Simulation summary

Within DFT (r2SCAN), MgCN2 (space group R-3m) is found to have a mean αL (1000 K) of 13.6 10⁻⁶/K.
Mo2CoB2 (space group Immm) was studied in DFT (r2SCAN), where its mean αL (1000 K) equals 7.4 10⁻⁶/K and its mean αL (1300 K) equals 7.6 10⁻⁶/K.
Within DFT (r2SCAN), Ti5Si4 (space group Pnma) is found to have a mean αL (1000 K) of 9.6 10⁻⁶/K and a mean αL (1300 K) of 9.8 10⁻⁶/K.
spinel CoRh2S4 was studied in DFT (r2SCAN), where its mean αL (1000 K) equals 6.6 10⁻⁶/K and its mean αL (1300 K) equals 6.7 10⁻⁶/K.
CoNb3S6 (space group P6_322) was studied in DFT (r2SCAN), where its mean αL (100 K) equals 4.8 10⁻⁶/K, its mean αL (200 K) equals 8.1 10⁻⁶/K, its mean αL (300 K) equals 9.3 10⁻⁶/K, its mean αL (400 K) equals 9.8 10⁻⁶/K, its mean αL (500 K) equals 10.0 10⁻⁶/K and its mean αL (700 K) equals 10.2 10⁻⁶/K.
delafossite AgInO2 was studied in DFT (r2SCAN), where its mean αL (200 K) equals 4.9 10⁻⁶/K, its mean αL (300 K) equals 6.3 10⁻⁶/K, its mean αL (400 K) equals 7.0 10⁻⁶/K, its mean αL (500 K) equals 7.4 10⁻⁶/K, its mean αL (700 K) equals 7.8 10⁻⁶/K and its mean αL (1000 K) equals 8.0 10⁻⁶/K.
Experimentally, LiNbO3 (R3c) has a linear thermal expansion coefficient of 10 10⁻⁶/K (273 to 673 K, mean linear coefficient). ferroelectric LiNbO3 (space group R3c) was studied in DFT (r2SCAN), where its mean αL (100 K) equals 4.7 10⁻⁶/K, its mean αL (200 K) equals 10.8 10⁻⁶/K, its mean αL (300 K) equals 13.4 10⁻⁶/K, its mean αL (400 K) equals 14.5 10⁻⁶/K, its mean αL (500 K) equals 15.1 10⁻⁶/K and its mean αL (700 K) equals 15.7 10⁻⁶/K.
Mn5SiB2 (space group I4/mcm) was studied in DFT (r2SCAN), where its mean αL (100 K) equals 4.3 10⁻⁶/K, its mean αL (200 K) equals 8.8 10⁻⁶/K, its mean αL (300 K) equals 10.9 10⁻⁶/K, its mean αL (400 K) equals 11.8 10⁻⁶/K, its mean αL (500 K) equals 12.3 10⁻⁶/K and its mean αL (700 K) equals 12.9 10⁻⁶/K.
NbAs (space group I4_1md) was studied in DFT (r2SCAN), where its mean αL (1000 K) equals 7.2 10⁻⁶/K and its mean αL (1300 K) equals 7.3 10⁻⁶/K.
CoPt3 (space group Pm-3m) was studied in DFT (r2SCAN), where its mean αL (100 K) equals 7.1 10⁻⁶/K, its mean αL (200 K) equals 9.1 10⁻⁶/K, its mean αL (300 K) equals 9.5 10⁻⁶/K, its mean αL (400 K) equals 9.7 10⁻⁶/K, its mean αL (500 K) equals 9.8 10⁻⁶/K and its mean αL (700 K) equals 9.9 10⁻⁶/K.
Within r2SCAN+U, majindeite (Mg2Mo3O8) is found to have a mean αL (1000 K) of 7.9 10⁻⁶/K and a mean αL (1300 K) of 8.0 10⁻⁶/K.
Within DFT (r2SCAN), Ir3Ge7 (space group Im-3m) is found to have a mean αL (100 K) of 6.0 10⁻⁶/K, a mean αL (200 K) of 8.7 10⁻⁶/K, a mean αL (300 K) of 9.4 10⁻⁶/K, a mean αL (400 K) of 9.7 10⁻⁶/K, a mean αL (500 K) of 9.9 10⁻⁶/K and a mean αL (700 K) of 10.1 10⁻⁶/K.
SmRhSn (space group P-62m) was studied in DFT (r2SCAN), where its mean αL (100 K) equals 9.1 10⁻⁶/K, its mean αL (200 K) equals 10.9 10⁻⁶/K, its mean αL (300 K) equals 11.3 10⁻⁶/K, its mean αL (400 K) equals 11.5 10⁻⁶/K, its mean αL (500 K) equals 11.6 10⁻⁶/K and its mean αL (700 K) equals 11.7 10⁻⁶/K.
Sr3Ga3SbSi2O14 (space group P321) was studied in DFT (r2SCAN), where its mean αL (100 K) equals 3.1 10⁻⁶/K, its mean αL (200 K) equals 5.1 10⁻⁶/K, its mean αL (300 K) equals 6.2 10⁻⁶/K, its mean αL (400 K) equals 6.9 10⁻⁶/K, its mean αL (500 K) equals 7.3 10⁻⁶/K and its mean αL (700 K) equals 7.8 10⁻⁶/K.
Within r2SCAN+rVV10, LaAuSb (space group P6_3/mmc) is found to have a mean αL (100 K) of 10.9 10⁻⁶/K, a mean αL (200 K) of 12.5 10⁻⁶/K, a mean αL (300 K) of 12.8 10⁻⁶/K, a mean αL (400 K) of 12.9 10⁻⁶/K, a mean αL (500 K) of 13.0 10⁻⁶/K and a mean αL (700 K) of 13.0 10⁻⁶/K.
Within DFT (r2SCAN), PuB6 (space group Pm-3m) is found to have a mean αL (1000 K) of 8.1 10⁻⁶/K and a mean αL (1300 K) of 8.4 10⁻⁶/K.
BaAl2O(BO3)2 (space group R32) was studied in DFT (r2SCAN), where its mean αL (100 K) equals -3.6 10⁻⁶/K, its mean αL (200 K) equals -2.9 10⁻⁶/K, its mean αL (300 K) equals -2.1 10⁻⁶/K, its mean αL (400 K) equals -1.6 10⁻⁶/K, its mean αL (500 K) equals -1.2 10⁻⁶/K and its mean αL (700 K) equals -0.7 10⁻⁶/K.
Within DFT (r2SCAN), La3Ni2B2N3 (space group I4/mmm) is found to have a mean αL (100 K) of 5.4 10⁻⁶/K, a mean αL (200 K) of 8.8 10⁻⁶/K, a mean αL (300 K) of 10.2 10⁻⁶/K, a mean αL (400 K) of 10.8 10⁻⁶/K, a mean αL (500 K) of 11.2 10⁻⁶/K and a mean αL (700 K) of 11.5 10⁻⁶/K.
Bi2In4S9 (space group P-3c1) was studied in DFT (r2SCAN), where its mean αL (100 K) equals 6.2 10⁻⁶/K, its mean αL (200 K) equals 9.2 10⁻⁶/K, its mean αL (300 K) equals 10.1 10⁻⁶/K, its mean αL (400 K) equals 10.5 10⁻⁶/K, its mean αL (500 K) equals 10.6 10⁻⁶/K and its mean αL (700 K) equals 10.8 10⁻⁶/K.
Within DFT (r2SCAN), cubic Laves phase HfMo2 is found to have a mean αL (1000 K) of 5.4 10⁻⁶/K and a mean αL (1300 K) of 5.4 10⁻⁶/K.
Within DFT (r2SCAN), B2 MnNi is found to have a mean αL (1000 K) of 9.6 10⁻⁶/K and a mean αL (1300 K) of 9.5 10⁻⁶/K.
Within DFT (r2SCAN), Mg3Nb6O11 (space group P-3m1) is found to have a mean αL (100 K) of 1.1 10⁻⁶/K, a mean αL (200 K) of 3.7 10⁻⁶/K, a mean αL (300 K) of 5.3 10⁻⁶/K, a mean αL (400 K) of 6.0 10⁻⁶/K, a mean αL (500 K) of 6.5 10⁻⁶/K and a mean αL (700 K) of 6.9 10⁻⁶/K.
Within r2SCAN+U, Sr2MnGe2O7 melilite is found to have a mean αL (100 K) of 8.7 10⁻⁶/K, a mean αL (200 K) of 11.4 10⁻⁶/K, a mean αL (300 K) of 12.6 10⁻⁶/K, a mean αL (400 K) of 13.2 10⁻⁶/K, a mean αL (500 K) of 13.6 10⁻⁶/K and a mean αL (700 K) of 14.0 10⁻⁶/K.
Within DFT (r2SCAN), ordered In0.5Al0.5P (space group P-4m2) is found to have a mean αL (100 K) of 0.6 10⁻⁶/K, a mean αL (200 K) of 3.1 10⁻⁶/K, a mean αL (300 K) of 4.3 10⁻⁶/K, a mean αL (400 K) of 4.8 10⁻⁶/K, a mean αL (500 K) of 5.0 10⁻⁶/K and a mean αL (700 K) of 5.3 10⁻⁶/K.